DFT results

r2SCAN with half a core hole run on amorphous In-Ga oxide (In:Ga = 1:2), O atom (neighbours Ga at 1.91 Å (which has 5 O), In at 2.07 Å (5 O), In at 2.15 Å (7 O)), defect-free, quenched sample 3, 1 eV broadening, energy scale calibrated to ZnO's measured peak (remark: such values missed their lab check; a learned potential made the glass) finished: onset of the O K-edge absorption (where the cross-section reaches 0.25 Mb) = 531.69 eV, centroid of the O K-edge absorption (over 528 to 548 eV) = 538.93 eV, peak energy of the O K-edge absorption (1st of 3 peaks) = 533.6 eV, peak energy of the O K-edge absorption (2nd of 3 peaks) = 536.2 eV, peak energy of the O K-edge absorption (3rd of 3 peaks) = 538.4 eV
LAK ΔSCF on r2SCAN geometries run on a-InGaZnO (In:Ga:Zn = 5:1:3), nearest metal to an H on metal at interstitial H (charge -1) (remark: not checked against measurements; a learned potential made the glass; some sites include a lasting rearrangement of the glass; most sites probably have a lower form) finished: scatter (1σ) of the core-level In 3d binding-energy shift (over 13 sites where that is In) = 0.21 eV, scatter (1σ) of the core-level Zn 2p binding-energy shift (over 11 sites where that is Zn) = 0.17 eV
r2SCAN ΔSCF run on hexagonal lanthanum sesquioxide, H-Y pair (H_i–Y_La), charge -1, atom: O with 1 Y at 2.35 Å and 3 La at 2.35 to 2.39 Å, 2.4 Å from the defect (remark: such values missed their lab check) finished: core-level O 1s binding-energy shift (relative to the same site in the perfect crystal) = -0.13 eV, core-level O 1s binding-energy shift (relative to the mean over O's sites in the perfect crystal) = 0.00 eV, initial-state part of the O 1s shift (relative to the same site in the perfect crystal) = -0.19 eV, final-state (screening) part of the O 1s shift (relative to the same site in the perfect crystal) = 0.06 eV
RPBE//r2SCAN+rVV10 run on α-cristobalite SiO2(101) terminated by 4.9 non-geminal single silanol groups per nm², reaction O-Co(C5H5)* + N2H4 → O-Co(NHNH2)* + CpH (co-reactant's ligand exchange; following O-H* + CoCp2 → O-Co(C5H5)* + CpH; the grafted Co is bonded to one O and one OH of the surface), 1.63 nm² cell (remark: r2SCAN+rVV10 missed its lab check on barriers; a lower path may exist; a spin crossing wasn't calculated; its electronic state is in doubt; the reference surface isn't in its lowest form) finished: transition-state energy (relative to the separated reactants) = 0.44 eV
ωB97M-V//ωB97X-D3(BJ) run on gas-phase oxidative addition TaHCp2 + Cl2 → TaHCp2Cl2 (remark: this method missed its lab check on transition metals' reaction enthalpies; strong spin-orbit coupling is left out) finished: reaction enthalpy at 298 K = -449.0 kJ/mol, Gibbs energy of reaction at 100 °C and 1 bar = -387.7 kJ/mol, Gibbs energy of reaction at 200 °C and 1 bar = -371.1 kJ/mol, Gibbs energy of reaction at 300 °C and 1 bar = -354.5 kJ/mol, Gibbs energy of reaction at 400 °C and 1 bar = -338.0 kJ/mol
r²SCAN run on amorphous In-Ga-Zn oxide (In:Ga:Zn = 4:1:1), Ga atom (bonded to 4 O; 3.99 Å from the defect) at an O vacancy (charge 0; the missing O was bonded to 3 In and 2 Zn; nearest metals In at 1.5 Å, In at 2.3 Å, In at 2.4 Å, Zn at 2.4 Å and Zn at 2.5 Å) (remark: such values missed their lab check; a learned potential made the glass) finished: quadrupole coupling C_Q of ⁷¹Ga = -25.1 MHz, field-gradient asymmetry η = 0.70
r2SCAN-D4/SMD//B3LYP-D4 run on Si-C bond rupture in the SiF3-CH2F model cluster by F⁻(aq), representing a pristine or plasma-processed low-k film, 3 further explicit waters, etchant at 1 mol/L, associative path (remark: this method missed its lab check; no saddle was found, so a constrained structure stands in for it) finished: Gibbs energy of the first transition state relative to the separated reactants (Si-F forms, 25 °C) = 27.4 kJ/mol
r2SCAN+rVV10 run on Pca2_1 HfO2 (010) slab in vacuum (6 cation layers), polar axis c, with 2 HCl taken up on each face per 26 Å² cell (remark: not checked against measurements; the bare film is only metastable) finished: energy change from the bare film (per HCl taken up, negative if favorable) = -2.114 eV
rev-vdW-DF2 with spin-orbit coupling run on 6-layer stack of BN in Ab Bc Ca Ab Bc Ab stacking, sites lettered from the bottom, anions in capitals (remark: not checked against measurements) finished: share of the conduction band minimum on layer 5 from the bottom = 46 %, share of the conduction band minimum on layer 6 from the bottom = 6 %
HSE06 on r2SCAN geometries run on a-InGaZnO (In:Ga:Zn = 1:4:1), O atom (bonded to 1 In and 2 Ga; 3.73 Å from the defect) at interstitial H (charge +1; as a hydroxyl; nearest metals Ga at 2.4 Å, Zn at 2.5 Å, In at 2.6 Å, In at 2.8 Å and Zn at 3.4 Å) (remark: such values missed their lab check; a learned potential made the glass) finished: quadrupole coupling C_Q of ¹⁷O = 4.46 MHz
RPBE on r2SCAN geometries run on Pt_Ir in a-Ir45Ta55, mean over sites (remark: not checked against measurements; a learned potential made the glass; only 2 sites gave a value) finished: substitution energy (against bulk Pt and bulk Ir) = -0.05 eV
RPBE run on Y diffusion along the Σ5 (210)[001] symmetric tilt grain boundary in fcc Rh (remark: the same calculation in r2SCAN missed its lab check) finished: activation energy including any defect formation (along [001]) = 2.50 eV
r²SCAN run on amorphous-phase In2O3, O atom (bonded to 3 In; 2.66 Å from the defect) at an O vacancy holding two H (charge 0; as two H on metals; the missing O was bonded to 4 In; nearest metals In at 2.0 Å, In at 2.2 Å, In at 2.3 Å, In at 2.4 Å and In at 3.3 Å) (remark: not checked against measurements; a learned potential made the glass; with the core hole its sign may differ) finished: initial-state O 1s binding-energy shift (relative to its element's mean in the defect-free film) = -0.04 eV, initial-state O 1s binding-energy shift (relative to the same atom without the defect) = 0.08 eV
one-shot HSE06 on r2SCAN+rVV10 orbitals and geometries run on Pca2_1 HfO2 (100) slab in vacuum (6 cation layers), polar axis c, 1×2 cell, bare, doped with 2 Lu for Hf and 1 O vacancy per 51 Å² cell, dopants in the outermost cation layer (remark: the same calculation in r2SCAN+rVV10 missed its lab check; the doped film is only metastable; the doped film is only metastable with the dopants in the middle; includes a rearrangement of a face with the dopants in the middle) finished: segregation energy from the film's middle (negative if favorable) = -0.378 eV per Lu
HSE06 on r2SCAN geometries run on aluminium nitride in No. 186, (10-10) cleavage through a layer of substitutional Ca on Al sites, wurtzite structure, 1.62 Ca per nm² or 1 per 4 primitive cells of the plane, neutral cell, cut between atomic planes 1.79 Å apart, with Al and N outermost on both sides (remark: not checked against measurements; may depend on the slab's thickness) finished: change in the relaxed work of separation per Ca atom (its segregation energy from the crystal to the new surface, negative if it embrittles) = -3.95 eV, relative change in the relaxed work of separation (from the pure crystal's) = -21.9 %, relaxed work of separation (both faces together) = 3.65 J/m²
PBEsol run on hydroxylated α-Al2O3(0001), with 15.3 bridging OH per nm², band of the O-H stretch of hydrogen-bonded OH bonded to two Al and Hf (the lower in wavenumber of 2 such; one mode per cell) at the reacting site after the step O-H* + Hf(OMe)4 → O-Hf(OMe)3* + MeOH, 1.4 nm² cell (remark: such values missed their lab check in r2SCAN+rVV10; the product may have lower forms) finished: harmonic wavenumber = 3449 cm-1